compound, space group, system, method, remark, result
tetragonal U2OsC2, I4/mmm, under biaxial strain of +1.2% in the (001) plane, PBEsol, -, net moment 0.02 μB/atom
monoclinic Fe3Ir5, P2/m, -, BEEF-vdW, -, net moment 0.00 μB/atom
tetragonal CrMn8, I4/mmm, -, PET-OMat-S (machine-learned potential), -, elastic constant C44 132.2 GPa; Poisson's ratio (Hill average) 0.287; longitudinal speed of sound in a polycrystal 5.018 km/s; transverse speed of sound in a polycrystal 2.743 km/s; elastic Debye temperature 409.8 K
trigonal PoBiBr, P3m1, uniaxially strained by +1% along [11-20], r2SCAN+rVV10, -, calculated band gap 0.91 eV
orthorhombic ZrMo3S8, Imm2, under biaxial strain of +1% in the (010) plane, rev-vdW-DF2, "doubtful: the average over energy may be far from the value at the Fermi level itself, and can even change the other way", density of states within about 0.4 eV of the Fermi level 0.316 states/eV per atom
orthorhombic TiMoPtSi3, Amm2, -, optB88-vdW, doubtful: it includes the strain energy of another functional's geometry, energy of formation -0.30 eV/atom
rhombohedral HgIn4Bi4Te, R3m, -, MACE-MPA-0 (machine-learned potential), -, elastic constant C44 10.78 GPa; Poisson's ratio (Hill average) 0.338; longitudinal speed of sound in a polycrystal 2.732 km/s; transverse speed of sound in a polycrystal 1.353 km/s; elastic Debye temperature 133.4 K
Mg7Se5Te2, R3m, -1% uniaxial strain along [11-20], r²SCAN, -, mean transverse strain 0.322 %
cubic HfMnCoSn, F-43m, same cell size and shape as TiMnCoSn, WC, -, density of states within about 0.2 eV of the Fermi level 0.229 states/eV per atom; mean Fermi velocity 1.685 10⁵ m/s; largest spin moment on one atom 0.000 μB
cubic AuCu7, Fm-3m, -, MACE-MPA-0 (machine-learned potential), -, volume 12.9 Å³/atom
BaRhIrSn2, I-4m2, -1.2% biaxial strain in the (100) plane, LDA, -, density of states within about 0.2 eV of the Fermi level 0.461 states/eV per atom
tetragonal PdB, I41/amd, -, PBEsol, -, density of states within about 0.2 eV of the Fermi level 0.575 states/eV per atom
trigonal MgCd3SeTe3, P3m1, -, HSE06, -, energy of formation -0.73 eV/atom
tetragonal CaNiGa6, P4/mmm, -, HSE06, -, calculated band gap 0.00 eV
hexagonal TiPd6Ge6, P6/mmm, -, PBEsol, -, density of states within about 0.4 eV of the Fermi level 0.557 states/eV per atom; spin polarisation near the Fermi level 9.31 %; largest spin moment on one atom 0.651 μB
monoclinic MoReS2Te2, Cm, sheared by +2.4% between the [001] and [010] axes, HSE06+D3(BJ), -, calculated band gap 0.00 eV